At the r²SCAN level, N2H10In2B2P4O18 (P-1, no. 2) shows a second-order elastic constant C44 of 36.1 GPa, a second-order elastic constant C55 of 37.3 GPa, a second-order elastic constant C66 of 43.9 GPa, a second-order elastic constant C14 of -8.6 GPa, a second-order elastic constant C15 of -0.4 GPa and a second-order elastic constant C16 of -1.4 GPa.